Compound & System & Theory & Remark & Closest Al-Ir separation at the solute atom [angstrom] & Bader charge of the aluminum solute [e] & Voronoi cell volume of the Al solute [Å3] \\
\hline
solute Al at the coherent Ir(111)/Ru(0001) heterointerface & lowest-energy site, 1 solute per 0.77 nm², 1:1 coincidence of surface cells, 0° rotation, Ru strained 0.5% and 0.5% & r²SCAN & an idealized interface, with no sites tried inside the Ru & 2.70 & 2.30 & 14.2 \\